Crystal	Symmetry	Theory	Result
Ac2PaNpN6	P2_1/c	r²SCAN	average Bader volume per Ac atom 22.0 Å3; average Bader volume per Pa atom 15.9 Å3; average Bader volume per Np atom 13.8 Å3; average Bader volume per N atom 14.3 Å3
EuScGe	I4/mmm	r²SCAN	volume dependence of the magnetic moment, ∂ln m/∂ln V 0.00; inverse volume compressibility 51.0 GPa
Pd4Si	P4/nbm	r²SCAN	D(EF) 0.40 per eV per atom
Rb2NpO4	I4/mmm	r²SCAN	absolute local spin moment on Np including SOC 0.89 Bohr magnetons
KAg2ScCl6	R3	r2SCAN+rVV10	minimum scandium–chlorine bond distance d_min 2.50 Å; minimum silver–chlorine bond distance d_min 2.67 Å; minimum potassium–chlorine bond distance d_min 2.98 Å
Hf2PdGa	Amm2	r²SCAN	5d-projected local density of states at the Fermi level per eV per hafnium atom 1.13; 4d-projected local density of states at the Fermi level per eV per palladium atom 0.32; 4s-projected local density of states at the Fermi level per eV per gallium atom 0.021; 4p-projected local density of states at the Fermi level per eV per gallium atom 0.26
Ca2Ag3Al	Fmmm	r²SCAN	electric field gradient (EFG) Vzz at aluminum nuclei 4.13 ×10²¹ V/m²; Al quadrupolar asymmetry parameter ηQ 0.06; size of the Al NMR quadrupolar coupling CQ 14.7 MHz; highest Al NQR frequency 4.39 MHz
Ba2CuZnSn2	P-6m2	r²SCAN	bulk modulus B0 41 GPa